Simulation summary

formula & system & method & remark & result \\
\hline
a-InGaZnO$_{4}$ (cooling rate 270 K/ps) & Ga atom (bonded to 4 O; 3.14 Å from the defect) at interstitial H (charge -1; as H on metal; nearest metals In at 1.8 Å, In at 2.8 Å, Zn at 3.1 Å, Ga at 3.1 Å and Zn at 3.3 Å) & DFT (r2SCAN) & not checked against measurements; a learned potential made the glass; usually not the lowest form at this charge; without the cell's charged background, about 0.2 eV higher per unit of positive charge; with the core hole its sign may differ & initial-state Ga 1s binding-energy shift (relative to its element's mean in the defect-free film) 0.07 eV; initial-state Ga 1s binding-energy shift (relative to the same atom without the defect) 0.11 eV \\
non-crystalline SiO$_{2}$ with 4.1 surface OH groups per square nanometer & MoCl5 adsorbed on a full inhibitor layer of (tert-butyl)(dimethylamino)dimethylsilane (bound by SiMe2(tBu)(NMe2) + H* → SiC6H15* + C2H7N; 2.1 per nm²), in-plane cell area 1.45 nm², pressure of the gas 10 Pa & transition-state theory on optB88-vdW//r²SCAN+rVV10 & not checked against measurements; one patch of a glass that a learned potential made; the slab has a lower form; with estimated vibrations & log10 of the equilibrium fractional coverage by the intact molecule, ignoring reactions (400 °C) -6.4 \\